At the transition-state theory on r2SCAN+rVV10 with PBEsol's prefactor level, a single Cu adatom at a close-packed step on Cu(100) with Co in every other edge site (remark: this method missed its lab check on barriers; the added element's arrangement is assumed) shows a rate constant k(25 °C) per path for terrace hops of 130 s⁻¹, a rate constant k(100 °C) per path for terrace hops of 16000 s⁻¹, a rate constant k(250 °C) per path for terrace hops of 4e+06 s⁻¹ and a rate constant k(400 °C) per path for terrace hops of 8.6e+07 s⁻¹. According to transition-state theory on PBEsol, one adsorbed Rh atom at an A-type step (square microfacet) of Rh(111) with an alternating Rh–Zn step edge (remark: the same calculation in r2SCAN+rVV10 missed its lab check on barriers; the added element's arrangement is assumed; only a scale, as the barrier is under 3 kT) has a rate constant k(400 °C) per path for terrace hops of 1.5e+11 s⁻¹. According to transition-state theory on r2SCAN+rVV10 with PBEsol's prefactor, a single Ru adatom at a B step (with a triangular microfacet), with Ag in every third site of its edge, of Ru(0001) (remark: this method missed its lab check on barriers; the adatom is metastable, as it's lower once it enters or rearranges the surface; the program warned about an electronic state; functionals disagree on its spin; the slab's magnetism may be an artefact; the added element's arrangement is assumed) has a rate constant k(25 °C) per path for terrace hops of 210 s⁻¹, a rate constant k(100 °C) per path for terrace hops of 23000 s⁻¹, a rate constant k(250 °C) per path for terrace hops of 5.1e+06 s⁻¹ and a rate constant k(400 °C) per path for terrace hops of 1e+08 s⁻¹. According to transition-state theory on RPBE with r2SCAN+rVV10's prefactor, one adsorbed Ir atom at an A-type step (square microfacet) of Ir(111) with an alternating Ir–Mg step edge (remark: the same calculation in r2SCAN+rVV10 missed its lab check on barriers; the adatom is metastable, as it's lower once it enters or rearranges the surface; the added element's arrangement is assumed) has a rate constant k(25 °C) per path for terrace hops of 2700 s⁻¹, a rate constant k(100 °C) per path for terrace hops of 180000 s⁻¹, a rate constant k(250 °C) per path for terrace hops of 2e+07 s⁻¹ and a rate constant k(400 °C) per path for terrace hops of 2.8e+08 s⁻¹. According to transition-state theory on RPBE with r2SCAN+rVV10's prefactor, a single Au adatom at a close-packed step of Mo(110) (remark: the same calculation in r2SCAN+rVV10 missed its lab check on barriers; only a scale, as the barrier is under 3 kT) has a rate constant k(400 °C) per path for terrace hops of 5.2e+10 s⁻¹. According to transition-state theory on r2SCAN+rVV10 with RPBE's prefactor, one Cu adatom at the A step of Ni(111), the step with a square microfacet (remark: this method missed its lab check on barriers) has a rate constant k(25 °C) per path for terrace hops of 6.2e+10 s⁻¹. At the transition-state theory on RPBE level, one Ag adatom at the A step of Co(0001), the step with a square microfacet (remark: the same calculation in r2SCAN+rVV10 missed its lab check on barriers; only a scale, as the barrier is under 3 kT) shows a rate constant k(25 °C) per path for terrace hops of 1.6e+11 s⁻¹, a rate constant k(100 °C) per path for terrace hops of 2.2e+11 s⁻¹, a rate constant k(250 °C) per path for terrace hops of 3.2e+11 s⁻¹ and a rate constant k(400 °C) per path for terrace hops of 3.9e+11 s⁻¹. According to transition-state theory on RPBE with r2SCAN+rVV10's prefactor, an isolated Mo adatom at the B-type step (triangular microfacet) on Au(111) (remark: the same calculation in r2SCAN+rVV10 missed its lab check on barriers; the adatom is metastable, as it's lower once it enters or rearranges the surface; only a scale, as the barrier is under 3 kT) has a rate constant k(250 °C) per path for terrace hops of 1.2e+11 s⁻¹ and a rate constant k(400 °C) per path for terrace hops of 2.1e+11 s⁻¹. At the transition-state theory on PBEsol with r2SCAN+rVV10's prefactor level, Ag/Ag(111), single adatom at an A-type step (remark: the same calculation in r2SCAN+rVV10 missed its lab check on barriers; only a scale, as the barrier is under 3 kT) shows a rate constant k(25 °C) per path for terrace hops of 8.5e+10 s⁻¹, a rate constant k(100 °C) per path for terrace hops of 1.5e+11 s⁻¹, a rate constant k(250 °C) per path for terrace hops of 2.8e+11 s⁻¹ and a rate constant k(400 °C) per path for terrace hops of 3.9e+11 s⁻¹. At the transition-state theory on PBEsol with r2SCAN+rVV10's prefactor level, one adsorbed Al atom at an A-type step (square microfacet) of Al(111) with an alternating Al–Ge step edge (remark: the same calculation in r2SCAN+rVV10 missed its lab check on barriers; the adatom is metastable, as it's lower once it enters or rearranges the surface; the added element's arrangement is assumed; only a scale, as the barrier is under 3 kT) shows a rate constant k(25 °C) per path for terrace hops of 5.3e+11 s⁻¹, a rate constant k(100 °C) per path for terrace hops of 7.4e+11 s⁻¹, a rate constant k(250 °C) per path for terrace hops of 1.1e+12 s⁻¹ and a rate constant k(400 °C) per path for terrace hops of 1.4e+12 s⁻¹. At the transition-state theory on r2SCAN+rVV10 with PBEsol's prefactor level, a single Pt adatom at a B-type step on Pt(111) (remark: this method missed its lab check on barriers; the slab's magnetism may be an artefact) shows a rate constant k(25 °C) per path for terrace hops of 8e+06 s⁻¹, a rate constant k(100 °C) per path for terrace hops of 9.6e+07 s⁻¹, a rate constant k(250 °C) per path for terrace hops of 1.6e+09 s⁻¹ and a rate constant k(400 °C) per path for terrace hops of 7.8e+09 s⁻¹. According to transition-state theory on RPBE with r2SCAN+rVV10's prefactor, a single Rh adatom at a close-packed step of W(110) (remark: the same calculation in r2SCAN+rVV10 missed its lab check on barriers) has a rate constant k(25 °C) per path for terrace hops of 0.28 s⁻¹, a rate constant k(100 °C) per path for terrace hops of 100 s⁻¹, a rate constant k(250 °C) per path for terrace hops of 86000 s⁻¹ and a rate constant k(400 °C) per path for terrace hops of 3.6e+06 s⁻¹.